Computed values

reaction RuO(cymene)* → Ru(cymene)* + O* on Ru(10-11), cymene: p-cymene / optB88-vdW//rev-vdW-DF2 (remark: the same calculation in rev-vdW-DF2 missed its lab check; an adsorbate's ring lies on the surface, and has nearly left its metal) / intrinsic activation energy of the surface step, from the adsorbed reactant 0.37 eV
the reaction Rh(C2H4)2(Cp)* → Rh(cyclo[CCHCHCHCH])(C2H4)2* + H* on Rh(111) precovered with 7.6 CO per nm², 1.57 nm² cell / rev-vdW-DF2 (remark: this method missed its lab check on clean surfaces' barriers) / intrinsic activation energy of the surface step, from the adsorbed reactant 0.91 eV / transition-state destabilization relative to the clean surface, both energies referenced to the gas (positive = less stable) -0.44 eV
Al–ligand bond scission on Al-terminated Ni2Al3(10-11) (Al(N(CH3)2)F2* → AlF2* + N(CH3)2*) / RPBE//rev-vdW-DF2 (remark: the barrier may be far too high, as the path may not begin at the reactant's lowest pose) / intrinsic activation energy of the surface step, from the adsorbed reactant 1.07 eV / E_TS relative to the gas-phase reactant -0.88 eV
formation of C* and H* from surface-bound CH on the (111) facet of Ir with preadsorbed O at an areal density of 9.7 nm⁻², cell cross-section 1.03 nm^2 / rev-vdW-DF2 (remark: this method missed its lab check on clean surfaces' barriers; the layer rearranges into a higher form than its reference, and a lower one may exist; the barrier may be too high, as the path starts above the reactants' lowest state; the search may have missed a lower arrangement of the layer) / intrinsic activation energy of the surface step, from the adsorbed reactant 1.65 eV / reverse barrier referenced to the products adsorbed separately 0.12 eV
reaction MoO2(acac)2* → MoO2(CH3C(O)CHC(CH2)O)(acac)* + H* on Mo(321) precovered with 5.4 Al per nm², 1.67 nm² cell, acac: acetylacetonate / rev-vdW-DF2 (remark: this method missed its lab check on clean surfaces' barriers) / intrinsic activation energy of the surface step, from the adsorbed reactant 0.16 eV / E_TS relative to the gas-phase reactant -5.93 eV
the reaction Ni(dmap)2* → Ni(CH3N(CH3)CH2C(CH3)O)(dmap)* + H* on Al/Ni-terminated NiAl(110) precovered with 4.9 C2H5 per nm², 1.64 nm² cell, dmap: 1-dimethylamino-2-propoxide / optB88-vdW//rev-vdW-DF2 (remark: the same calculation in rev-vdW-DF2 missed its lab check on clean surfaces' barriers; the barrier may be too high, as the path starts above the reactants' lowest state) / intrinsic activation energy of the surface step, from the adsorbed reactant 1.17 eV / E_TS relative to the gas-phase reactant 0.07 eV
surface reaction Si2Cl6* → SiCl2SiCl3* + Cl* on NiSi (111), Ni/Si-terminated, carrying 1.9 EtCp per nm² beforehand, cell cross-section 1.54 nm^2 / optB88-vdW//rev-vdW-DF2 (remark: the same calculation in rev-vdW-DF2 missed its lab check on clean surfaces' barriers; the barrier may be too low, as DFT didn't follow the whole path) / intrinsic activation energy of the surface step, from the adsorbed reactant 0.57 eV / E_TS relative to the gas-phase reactant -0.27 eV
CH3CH(CH2)CH3* → CH3C(CH2)CH3* + H* step on the (101) face of Al/Cu-terminated θ-CuAl2 / r²SCAN+rVV10//rev-vdW-DF2 (remark: the same calculation in rev-vdW-DF2 missed its lab check) / intrinsic activation energy of the surface step, from the adsorbed reactant 1.12 eV
the reaction cyclo[CH(SiI2)CHCHCHCH]* → (Cp)* + SiI2* on Mo/Si-terminated tetragonal MoSi2(110) / r²SCAN+rVV10//rev-vdW-DF2 (remark: the same calculation in rev-vdW-DF2 missed its lab check) / intrinsic activation energy of the surface step, from the adsorbed reactant 1.07 eV
the reaction SiBrN(CH3)2* → SiN(CH3)2* + Br* on Si-terminated C49-TiSi2(021) (axes a < c < b) / RPBE//rev-vdW-DF2 / intrinsic activation energy of the surface step, from the adsorbed reactant 0.30 eV
Si3H8* → SiH3SiH2SiH2* + H* over RuSi(110) in the CsCl structure type, Ru/Si-terminated, carrying 2.1 TMM/nm², 0.97 nm² cell, tmm: trimethylenemethane / RPBE//rev-vdW-DF2 (remark: an adsorbate has partly split; it may split as it lands) / intrinsic activation energy of the surface step, from the adsorbed reactant 1.31 eV
the reaction Zr(N(CH3)2)4* → Zr(CH3NCH2)(N(CH3)2)3* + H* on Al-terminated D023-ZrAl3(110) / rev-vdW-DF2 (remark: this method missed its lab check; the barrier may be too low, as DFT didn't follow the whole path) / intrinsic activation energy of the surface step, from the adsorbed reactant 0.78 eV / E_TS relative to the gas-phase reactant -1.78 eV
the reaction Ru(chd)* → Ru* + chd* on Al/Ru-terminated RuAl(110), chd: 1,3-cyclohexadiene / RPBE//rev-vdW-DF2 / intrinsic activation energy of the surface step, from the adsorbed reactant 1.22 eV
SiH3N(CH3)2* dissociation to SiH2N(CH3)2* + H* on the (111) face of Si-terminated CoSi2 carrying 0.7 diisopropyl-diazabutadiene per nm², 1.49 nm² cell, iPr-dad: 1,4-diisopropyl-1,4-diazabutadiene / r²SCAN+rVV10//rev-vdW-DF2 (remark: the same calculation in rev-vdW-DF2 missed its lab check on clean surfaces' barriers; it may split as it lands; the saddle is mainly another motion than the bond's breaking) / intrinsic activation energy of the surface step, from the adsorbed reactant 0.52 eV
reaction Ni(CH2CHCH2)* → Ni* + CH2CHCH2* on Si-terminated NiSi2(111) precovered with 7.8 Si per nm², cell cross-section 1.15 nm^2 / rev-vdW-DF2 (remark: this method missed its lab check on clean surfaces' barriers; the surface itself rearranges; the saddle has no imaginary mode on a rigid slab; DFT didn't follow the whole path) / intrinsic activation energy of the surface step, from the adsorbed reactant 1.22 eV / reverse barrier referenced to the products adsorbed separately 1.56 eV
the reaction SiBr2Cl2* → SiBr2Cl* + Cl* on Si-terminated HfSi(210) (axes b < c < a) / rev-vdW-DF2 (remark: this method missed its lab check; the saddle is mainly another motion than the bond's breaking) / intrinsic activation energy of the surface step, from the adsorbed reactant 0.27 eV / E_TS relative to the gas-phase reactant -0.57 eV
the reaction cyclo[CH2CH2CH2CH2CH2]* → cyclo[CH2CH2CH2CH2CH]* + H* on Al/Cu-terminated η2-CuAl(001) (axes b < c < a) / r²SCAN+rVV10//rev-vdW-DF2 (remark: the same calculation in rev-vdW-DF2 missed its lab check) / intrinsic activation energy of the surface step, from the adsorbed reactant 1.27 eV / E_TS relative to the gas-phase reactant 0.85 eV
Mo(NH2)(PF3)4* dissociation to Mo(NH2)(PF3)3* + PF3* on β-Mo2N(001) (Mo/N termination) / rev-vdW-DF2 (remark: this method missed its lab check; only an estimate, as no saddle converged) / intrinsic activation energy of the surface step, from the adsorbed reactant 0.08 eV
reaction TiCl4* → TiCl3* + Cl* on Al-terminated γ-TiAl(110) precovered with 3.7 CH3CH(CH2)CH3 per nm², cell cross-section 1.37 nm^2 / RPBE//rev-vdW-DF2 (remark: the layer rearranges into a higher form than its reference, and a lower one may exist; the barrier may be too high, as the path starts above the reactants' lowest state; the surface itself rearranges; may include a further rebuilding of the surface; the reactant is unbound in this method, so this means little) / intrinsic activation energy of the surface step, from the adsorbed reactant 0.12 eV
the reaction Sc(acac)3* → Sc(CH3C(O)CHC(CH2)O)(acac)2* + H* on Al/Sc-terminated Al3Sc(111) precovered with 2.5 CH3CH(CH2)CH3 per nm², 2.03 nm² cell, acac: acetylacetonate / optB88-vdW//rev-vdW-DF2 (remark: the same calculation in rev-vdW-DF2 missed its lab check on clean surfaces' barriers) / intrinsic activation energy of the surface step, from the adsorbed reactant 1.09 eV / E_TS relative to the gas-phase reactant -1.75 eV
Al(CH3)3(ads) → Al(CH3)2(ads) + CH3(ads) on the Al-terminated (110) surface of Al3Ta at a N(CH3)2 precoverage of 3.6 nm⁻², cell cross-section 1.4 nm^2 / RPBE//rev-vdW-DF2 (remark: it may split as it lands; the saddle has no imaginary mode on a rigid slab; the layer rearranges into a higher form than its reference, and a lower one may exist; the barrier may be too low, as DFT didn't follow the whole path; the saddle is mainly another motion than the bond's breaking; the reactant is unbound in this method, so this means little) / intrinsic activation energy of the surface step, from the adsorbed reactant 1.53 eV
breakdown of SiH2OCH(CH3)2 already adsorbed on Si/Ti-terminated Ti5Si3(0001) into CH3CH(CH3)O* and SiH2* / optB88-vdW//rev-vdW-DF2 (remark: the same calculation in rev-vdW-DF2 missed its lab check; the program warned about an electronic state; the barrier may be too low, as DFT didn't follow the whole path) / intrinsic activation energy of the surface step, from the adsorbed reactant 0.49 eV
the reaction Zr(cyclo[C(CH2)CHCHCHCH])(MeCp)* → Zr(MeCp)* + cyclo[C(CH2)CHCHCHCH]* on Si-terminated ZrSi2(021) (axes c < a < b) / r²SCAN+rVV10//rev-vdW-DF2 (remark: the same calculation in rev-vdW-DF2 missed its lab check; a lower path, on which other bonds change too, may exist; only an estimate, as no saddle converged) / intrinsic activation energy of the surface step, from the adsorbed reactant 1.78 eV